Computed values

When ordered Sr0.5Ca0.5Pt5 (space group #191) (with the lattice vectors of BaSrPt10) is calculated with r2SCAN, the calculated band-gap energy is 0.0 eV.

When Hf6NiSb2 (space group #189) ((0001) in-plane biaxial strain of -0.5%) is calculated with PET-OMat-S (machine-learned potential), the energy relative to the unstrained structure is 0.592 meV/atom and the mean in-plane normal stress in the tension-positive convention is -0.897 GPa.